| Formula | Space group | System | Theory | Theoretical band gap [eV] |
|---|---|---|---|---|
| Sb2Ga2SSe5 | Cm | - | PBEsol+D3(BJ) | 0.28 |
| LiK2F6 | No. 189 | - | PBEsol | 0.00 |
| Zn2AlBiO6 | No. 146 | - | DSH | 2.69 |
| V2CrCo9 | P4/mmm | - | optB88-vdW | 0.00 |
| Nb16CuPt | No. 65 | under biaxial strain of +2.4% in the (010) plane, other dimensions fixed | HSE06 | 0.00 |
| PbZnSeTe | No. 10 | at the lattice parameters of PbCdSeTe | PBEsol | 0.00 |
| Mg3TaO4 | Cmmm | - | r²SCAN-L | 0.00 |
| Zn2SnO4 | No. 122 | under 2.5 GPa | GLLB-SC | 2.93 |